Bi2La2Ca3SrO12 in P1 by PBEsol, on the structure from r2SCANh, of the electrons alone, at long wavelengths => n (PBEsol) 2.126, birefringence Δn calculated with PBEsol 0.035
Mn2CaF10 in C2 by DFT-HSE06 => formation energy -2.8 eV/atom
Zr3Y4O12 in P-1 by Boltzmann equation in r2SCAN => wave-like tunneling fraction of the lattice thermal conductivity at 300 K calculated with r2SCAN 9.10 %, highest-to-lowest directional ratio of lattice thermal conductivity κ_l at 300 K obtained by solving the BTE with r2SCAN force constants 1.37, lattice contribution to the thermal conductivity along the least conducting axis at 300 K, calculated by solving the BTE with the r²SCAN functional 5.38 W m⁻¹ K⁻¹, r2SCAN average phonon linewidth-to-frequency ratio at 300 K 2.1 %, direction-averaged lattice contribution to the thermal conductivity at 300 K from Boltzmann transport theory at the r2SCAN level 6.37 W m⁻¹ K⁻¹
GaScO3 in Pnma by DFT-r2SCAN => BTE-calculated LTC along the a axis at 300 K using r2SCAN 4.98 W m⁻¹ K⁻¹, r2SCAN lattice thermal conductivity κ_L in the b direction at 300 K from the phonon Boltzmann equation 5.41 W m⁻¹ K⁻¹, κ_L,c(300 K) from DFT (r2SCAN) + phonon BTE 4.82 W m⁻¹ K⁻¹, MFP below which phonons contribute 50% of κ_lat at 300 K (r²SCAN, BTE) 18.3 nm, isotropic average of the lattice thermal conductivity tensor at 300 K without isotopic disorder (phonon Boltzmann equation, r2SCAN meta-GGA) 5.09 W m⁻¹ K⁻¹, τ_4ph⁻¹/τ_tot⁻¹ for heat-carrying modes (r2SCAN-BTE, T = 300 K) 10.6 %
TlEr3(011) in Pnma by DFT-r2SCAN => surface energy 1.1 J m⁻²
Y2CSe in P6_3/mmc, temperature: 300 by DFT-r2SCAN => κ_L,c(300 K) from DFT (r2SCAN) + phonon BTE 7.99 W m⁻¹ K⁻¹
TiP-type HfAs by Meep, on r2SCAN => image contrast of the mask's dense lines 95.2 %, mask-induced best-focus difference between two pitches 5.9 nm
chalcopyrite AlAgS2 by HSE06 with spin-orbit coupling where it matters, averaged at 300 K, over all directions => average hole effective mass (HSE06) 1.98 m0
Ag3SmTe3 in R-3 by DFT-HSE06 (remark: 4f levels left out) => calculated band gap 1.7 eV
Sn5O6 in P2_1/c by r2SCAN+rVV10 => mass per unit volume 6.05 g cm⁻³, energy relative to competing phases 38 meV atom⁻¹, cohesive energy of the solid 4.69 eV/atom
CrKO2 in P6_3/mmc by r2SCAN+U => bulk elastic modulus 128 GPa
Ni3Np2Si5 in Ibam by DFT-r2SCAN => formation energy -0.7 eV/atom
monoclinic double perovskite NbInSr2O6 by DFT-HSE06 => calculated smallest direct gap 5.44 eV, calculated E_g^SOC 5.27 eV
ordered PbTe0.5S0.5 in R-3m, temperature: 600, bands: hse06, doping: 20 by Boltzmann transport with scattering in proportion to the density of states (r2SCAN's bands fitted to HSE06's, with spin-orbit coupling) => thermopower at 600 K for electron doping of 10²⁰ cm⁻³ in the DOS scattering model -26 uV/K, Seebeck coefficient α at 600 K for 10²⁰ cm⁻³ hole doping with relaxation time τ ∝ 1/DOS 7 uV/K
Pt3YSi(101) in P4mm by DFT-r2SCAN => surface energy 1.6 J m⁻²
Sc2Rh5P2 in P4/mmm by r2SCAN+rVV10 => bulk elastic modulus 195 GPa